Simulation summary

Crystal, Space group, Functional, Result
tetragonal Ca5Zn4In, "P4/mmm, No. 123", r2SCAN, nearest neighbours (Ca–Zn) 3.16 Å; nearest neighbours (Ca–In) 3.32 Å
monoclinic Nb5In2, "C2/m, No. 12", r2SCAN, field gradient Vzz (In) -5.86 ×10²¹ V/m²; field gradient's asymmetry (In) 0.33; quadrupole coupling size (In) 109 MHz; highest NQR line (In) 18.1 MHz
Ba2RhIr3O12, C2, r2SCAN, nearest neighbours (Ir–O) 1.88 Å; nearest neighbours (Rh–O) 1.94 Å; nearest neighbours (Ba–O) 2.70 Å
monoclinic C10H6AgNO2, "C2/c, No. 15", r2SCAN+rVV10, elastic constant (C44) 8.1 GPa; elastic constant (C55) 17.7 GPa; elastic constant (C66) 14.5 GPa; elastic constant (C15) -20.7 GPa; elastic constant (C25) -5.3 GPa; elastic constant (C35) -9.5 GPa
Ca2Fe7O11, C2/m, HSE06, computed least direct gap 1.23 eV
orthorhombic V2RuSi, "Ama2, No. 40", r2SCAN, "electrons per atom (filled shells, V 3d) 4.0; band centre from the Fermi level (filled shells, V 3d) -2.28 eV; electrons per atom (filled shells, Ru 4d) 7.4; band centre from the Fermi level (filled shells, Ru 4d) -3.63 eV; electrons per atom (filled shells, Si 3p) 3.0; band centre from the Fermi level (filled shells, Si 3p) -4.42 eV"
tetragonal holmium nickel borocarbide (HoNi2B2C), "I4/mmm, No. 139", r2SCAN, interband ε2 (0.5 eV) 16; interband ε2 (0.75 eV) 22; interband ε2 (1 eV) 22; interband ε2 (1.25 eV) 18; interband ε2 (1.5 eV) 18; interband ε2 (2 eV) 17
trigonal AgTaTeO6, "P-31c, No. 163", HSE06, computed band gap 2.29 eV
hexagonal MgZrAu, "P-62m, No. 189", r2SCAN, reflectance (450 nm) 50 %; reflectance (550 nm) 56 %; reflectance (633 nm) 60 %; reflectance (650 nm) 61 %
monoclinic PdAu4Zn, "C2/m, No. 12", r2SCAN, resistivity times mean free path along worst axis 15.9 ×10⁻¹⁶ Ω m²
orthorhombic Ag2ThF6, "Immm, No. 71", r2SCAN, nearest neighbours (Th–F) 2.28 Å; nearest neighbours (Ag–F) 2.52 Å
monoclinic NaAlSeS, "Cc, No. 9", r2SCAN shifted to the HSE06 gap, refractive index at 589 nm (at 12° from c) 2.09; refractive index at 589 nm (along b) 2.14; refractive index at 589 nm (at 31° from a) 2.16
PrMg3, Fm-3m, r2SCAN, interband ε2 (0.5 eV) 1.8; interband ε2 (0.75 eV) 12; interband ε2 (1 eV) 24; interband ε2 (1.25 eV) 31; interband ε2 (1.5 eV) 25; interband ε2 (2 eV) 18
monoclinic Cs2ThBr8, "C2/m, No. 12", r2SCAN + SOC, valence spin splitting 0.00 meV; valence spin splitting coefficient α 0.00 eV Å; conduction spin splitting 0.00 meV; conduction spin splitting coefficient α 0.00 eV Å
TlBa4SbO8, Cmmm, r2SCAN, energy above hull 0.0 meV/atom; cohesive energy 4.90 eV/atom; density 6.92 g/cm³; formation energy with spin-orbit coupling -2.360 eV/atom
monoclinic Zn2Ga3Al7, "P2/m, No. 10", r2SCAN, interband ε2 (0.5 eV) 267; interband ε2 (0.75 eV) 171; interband ε2 (1 eV) 120; interband ε2 (1.25 eV) 71; interband ε2 (1.5 eV) 51; interband ε2 (2 eV) 25
orthorhombic La4InGe3, "Pmm2, No. 25", r2SCAN, elastic constant (C44) 33.9 GPa; elastic constant (C55) 25.6 GPa; elastic constant (C66) 64.1 GPa
tetragonal Sr2TiRuO6, "P4/mmm, No. 123", r2SCAN, resistivity times mean free path along worst axis 588 ×10⁻¹⁶ Ω m²; spin polarisation of current -100 %
Cs2Am3O6, C2/m, r2SCAN, nearest neighbours (Am–O) 2.29 Å; nearest neighbours (Cs–O) 3.15 Å
tetragonal CrCo3Ni4, "I4/mmm, No. 139", r2SCAN, colour CIELAB (L*) 85; colour CIELAB (a*) 1; colour CIELAB (b*) 2; colour CIELAB (C*) 2
tetragonal Sr6As3O2, "I4/mmm, No. 139", r2SCAN+rVV10, interband ε2 (0.5 eV) 19; interband ε2 (0.75 eV) 3.6; interband ε2 (1 eV) 5.2; interband ε2 (1.25 eV) 1.3; interband ε2 (1.5 eV) 0.44; interband ε2 (2 eV) 0.83
tetragonal SrCoGa5, "P4/mmm, No. 123", r2SCAN, states at the Fermi level 0.33 per eV per atom
monoclinic V3O4F2, "C2/m, No. 12", r2SCAN+U, mean Bader charge (V) 2.08 e; mean Bader charge (O) -1.17 e; mean Bader charge (F) -0.77 e
rhombohedral Ni3Au2Sn2, "R-3m, No. 166", r2SCAN, states at the Fermi level 0.45 per eV per atom